{"formula": "LaNiRhGaSb", "sg": "#129", "xc": "r2SCAN meta-GGA", "electrons per atom (filled shells, Sb 5s)": 1.5, "band centre from the Fermi level (filled shells, Sb 5s) [eV]": -10.01, "electrons per atom (filled shells, Sb 5p)": 3.5, "band centre from the Fermi level (filled shells, Sb 5p) [eV]": -3.53}